Simulation summary

crystal & symmetry & case & theory & remark & result \\
\hline
CaZn2GaSi & - & film with its surfaces parallel to the (100) planes, about 8 Å thick (on the ordered crystal's own axes), with Sr for the outermost Ca & PBEsol & - & average nearest-neighbor distance ⟨dNN⟩ 2.646 Å; vertical height h between the lowest and highest atoms 6.557 Å; dNN between a substituted site and the rest of the film 3.265 Å \\
trigonal Li2NbF6 (10-11) surface & P-31m & 12.5 Å film & r²SCAN & - & average nearest-neighbor distance ⟨dNN⟩ 1.928 Å; slab thickness between the outermost nuclei 13.02 Å; closest atom–atom distance 1.833 Å \\
hexagonal CoSn8 (10-10) surface & P-62m & 20.8 Å film & r²SCAN & - & average nearest-neighbor distance ⟨dNN⟩ 2.826 Å; slab thickness between the outermost nuclei 18.73 Å; closest atom–atom distance 2.685 Å \\
orthorhombic TiMn2Pt3 (010) surface & Cmmm & 11.8 Å film & PBEsol & not the ground state & average nearest-neighbor distance ⟨dNN⟩ 2.645 Å; slab thickness between the outermost nuclei 10.27 Å; closest atom–atom distance 2.612 Å \\
trigonal PtAu2 (10-10) surface & P-3m1 & 12.2 Å film & r²SCAN & - & average nearest-neighbor distance ⟨dNN⟩ 2.774 Å; closest atom–atom distance 2.729 Å \\
Fe2Co3Ni2 & - & (100) film, about 8 Å thick (on the ordered crystal's own axes), with Ru for the outermost Fe & PBEsol & - & average nearest-neighbor distance ⟨dNN⟩ 2.415 Å; vertical height h between the lowest and highest atoms 7.069 Å; dNN between a substituted site and the rest of the film 2.441 Å \\
Sc3Zr & - & film with its surfaces parallel to the (0001) planes, about 8 Å thick, with Hf for the outermost Sc & PBEsol & - & average nearest-neighbor distance ⟨dNN⟩ 3.050 Å; vertical height h between the lowest and highest atoms 4.823 Å; dNN between a substituted site and the rest of the film 3.047 Å \\
LaPtGa2 & - & film with its surfaces parallel to the (001) planes, about 9 Å thick (on the ordered crystal's own axes), with In for the outermost Ga & PBEsol & - & average nearest-neighbor distance ⟨dNN⟩ 2.681 Å; vertical height h between the lowest and highest atoms 7.535 Å; dNN between a substituted site and the rest of the film 2.641 Å \\
tetragonal CaMnFeSi2 (100) surface & I-4m2 & 3.8 Å film & r²SCAN & - & average nearest-neighbor distance ⟨dNN⟩ 2.478 Å; slab thickness between the outermost nuclei 2.817 Å; closest atom–atom distance 2.278 Å \\
tetragonal Hf4CN (110) surface & I4_1md & 8.0 Å film & r²SCAN & - & average nearest-neighbor distance ⟨dNN⟩ 2.199 Å; slab thickness between the outermost nuclei 6.979 Å; closest atom–atom distance 2.083 Å \\
LiFePb2O6 & - & film with its surfaces parallel to the (010) planes, about 8 Å thick (on the ordered crystal's own axes), with Sn for the outermost Pb & PBEsol & - & average nearest-neighbor distance ⟨dNN⟩ 1.941 Å; vertical height h between the lowest and highest atoms 6.151 Å; dNN between a substituted site and the rest of the film 1.995 Å \\
hexagonal ScCo2 (10-10) surface & P6_3/mmc & 4.1 Å film & r²SCAN & - & average nearest-neighbor distance ⟨dNN⟩ 2.423 Å; slab thickness between the outermost nuclei 3.343 Å; closest atom–atom distance 2.263 Å \\
rhombohedral BaIrNiCu (11-20) surface & R3m & 4.2 Å film & PBEsol & - & average nearest-neighbor distance ⟨dNN⟩ 2.501 Å; slab thickness between the outermost nuclei 2.415 Å; closest atom–atom distance 2.285 Å \\
Hf3Zr2CN4 & I4mm & (110) surface, 9.1 Å film & PBEsol & - & average nearest-neighbor distance ⟨dNN⟩ 2.169 Å; slab thickness between the outermost nuclei 7.065 Å; closest atom–atom distance 2.062 Å \\
tetragonal Ti6RuFe (100) surface & I4/mmm & 4.2 Å film & r²SCAN & - & average nearest-neighbor distance ⟨dNN⟩ 2.463 Å; slab thickness between the outermost nuclei 2.156 Å; closest atom–atom distance 2.339 Å \\
rhombohedral MnPdTe2 & R3m & free-standing 2D crystal, 2 layers & r²SCAN+rVV10 & - & average nearest-neighbor distance ⟨dNN⟩ 2.675 Å; vertical height h between the lowest and highest atoms 10.91 Å; average layer-to-layer distance 6.959 Å \\
Co2Ni8Zn & C2/m & (100) surface, 12.2 Å film & PBEsol & - & average nearest-neighbor distance ⟨dNN⟩ 2.389 Å; slab thickness between the outermost nuclei 11.26 Å; closest atom–atom distance 2.305 Å \\
orthorhombic Co3Cu4 (010) surface & Imm2 & 8.9 Å film & r²SCAN & - & average nearest-neighbor distance ⟨dNN⟩ 2.452 Å; slab thickness between the outermost nuclei 7.292 Å; closest atom–atom distance 2.404 Å \\
hexagonal yttrium disilicide (10-11) surface & - & 7.8 Å film & r²SCAN & - & average nearest-neighbor distance ⟨dNN⟩ 2.559 Å; slab thickness between the outermost nuclei 6.328 Å; closest atom–atom distance 2.369 Å \\
MnPdNiGa & I-4m2 & (100) surface, 9.5 Å film & r²SCAN & - & average nearest-neighbor distance ⟨dNN⟩ 2.537 Å; slab thickness between the outermost nuclei 8.093 Å; closest atom–atom distance 2.430 Å \\
tetragonal AgCuIn2Se4 (100) surface & I-42m & 14.8 Å film & r²SCAN & - & average nearest-neighbor distance ⟨dNN⟩ 2.471 Å; slab thickness between the outermost nuclei 15.44 Å; closest atom–atom distance 2.342 Å \\
La2Pt3NiIn2 & P3m1 & (11-20) surface, 11.4 Å film & r²SCAN & - & average nearest-neighbor distance ⟨dNN⟩ 2.725 Å; slab thickness between the outermost nuclei 9.208 Å; closest atom–atom distance 2.525 Å \\
Ti4Nb2Mo & P-1 & (001) surface, 18.1 Å film & r²SCAN & - & average nearest-neighbor distance ⟨dNN⟩ 2.647 Å; slab thickness between the outermost nuclei 16.89 Å; closest atom–atom distance 2.561 Å \\
orthorhombic Ti3AlO (110) surface & Cmcm & 8.7 Å film & r²SCAN & - & average nearest-neighbor distance ⟨dNN⟩ 2.162 Å; slab thickness between the outermost nuclei 7.485 Å; closest atom–atom distance 1.938 Å \\